Computed values

Calculations on GaBiSe4 (No. 65) with HSE06 yield an average DOS within approximately ±0.2 eV of the Fermi level of 0.585 states/eV per atom.
Calculations on YRu3Si2 (No. 191) (-1% equibiaxial strain in (10-10)) with optB88-vdW (remark: doubtful) yield an average DOS within approximately ±0.2 eV of the Fermi level of 0.883 states/eV per atom.
With BEEF-vdW, we obtain for TaNbPd4 (No. 65) (+1% equibiaxial strain in (001)) an average DOS within approximately ±0.2 eV of the Fermi level of 0.704 states/eV per atom.
Calculations on TiMo2S6 (Cm) (+2% biaxial strain in the (100) plane) with r2SCAN+D3(BJ) yield an average DOS within approximately ±0.2 eV of the Fermi level of 0.266 states/eV per atom, a strain energy E_s of 5.108 meV atom⁻¹ and a mean in-plane stress σ_∥ (positive = tensile) of 2.224 GPa.
With PBEsol, we obtain for TiHfN2 (R-3m) (at 8 GPa) an average DOS within approximately ±0.2 eV of the Fermi level of 0.373 states/eV per atom and a Fermi velocity averaged over the Fermi surface of 6.899 10⁵ m/s.
Calculations on Ca2Co3Ag (No. 166) with LDA yield an average DOS within approximately ±0.2 eV of the Fermi level of 0.831 states/eV per atom, a spin polarization near E_F of -38.98 %, a maximum atom-resolved spin moment of 1.206 μ_B, a magnetocrystalline anisotropy energy (positive for an easy axis) of 0.024 meV atom⁻¹, a magnetocrystalline anisotropy energy per unit volume (positive values favor an easy axis) of 0.251 MJ/m³ and an orbital moment of the most magnetic element of 0.079 μ_B.
Calculations on CoFe2Ni5 (No. 65) with LDA yield an average DOS within approximately ±0.2 eV of the Fermi level of 0.914 states/eV per atom, a spin polarization near E_F of -60.26 % and a maximum atom-resolved spin moment of 2.704 μ_B.
With AM05, we obtain for BaSrTiRuO6 (No. 216) (uniaxial [111] strain of +4.5%) an average DOS within approximately ±0.2 eV of the Fermi level of 0.329 states/eV per atom, a spin polarization near E_F of -37.57 % and a maximum atom-resolved spin moment of 1.252 μ_B.